formula  space group  case  functional  remark  result  expt.
Sn2SeSTe2  Pm  -  rVV10  -  mean atomic volume 31.1 A^3/atom  -
MgO(11-20) slab  P63mc, No. 186  8.1 Å slab  BEEF-vdW  -  surface energy γ 1.40 J/m^2  MgO (Fm-3m): mean surface energy 1.2 J/m² (approximate)
Ru2Co2NiRh  Pmm2  -  MACE-MPA-0 (machine-learned potential)  -  mean atomic volume 12.7 A^3/atom  -
AlB2-type YB2  P6/mmm, No. 191  -  DFT-LDA  -  DOS near E_F (about ±0.4 eV) 0.366 states/eV per atom  -
Sn3Ge2Si  I-4m2, No. 119  -  SCAN+rVV10  doubtful: it includes the strain energy of another functional's geometry  ΔE_f 0.10 eV atom⁻¹  -
FeCuAl  P4/nmm, No. 129  -  rVV10  doubtful: it includes the strain energy of another functional's geometry  ΔE_f -0.22 eV atom⁻¹  -
Hf4AlP  I422, No. 97  -  DFT (PBEsol)  -  computed band gap 0.00 eV  -
TaMo2C  P63/mmc, No. 194  -  PET-OMat-S (machine-learned potential)  without LO-TO splitting  highest optical phonon frequency at Γ 625 cm-1  -
RhAuCu2  P4/mmm, No. 123  -  r2SCAN meta-GGA  -  computed band gap 0.00 eV  -
GaAl3P2As2  P3m1  (11-20) surface, 3.9 Å film  HISS  -  ionization potential 6.52 eV  -
Ta4SiSe8  F-43m, No. 216  arsenic at the silicon position (As_Si), site fraction 1/4  HSE06 hybrid DFT  -  DOS near E_F (about ±0.4 eV) 0.442 states/eV per atom  -
zincblende AlAs  -  neutral interstitial oxygen atom (O_i), 32-atom supercell, Al-rich conditions  r2SCAN meta-GGA  -  defect formation energy -1.55 eV  -